DFT results

## C49 TiSi2(001) (#63), 7.1 Å film
DFT (PBEsol) results
⟨dNN⟩: 2.458 Å
geometric slab thickness excluding atomic radii: 5.544 Å
shortest interatomic distance: 2.373 Å